First-principles data

At the HSEsol level, tetragonal CoSi2 (I4/mcm, #140) shows a theoretical Eg of 0.0 eV.
At the SevenNet-l3i5 (machine-learned potential) level, orthorhombic Ni5Fe3 (Cmmm, #65) shows a bulk modulus of 209 GPa.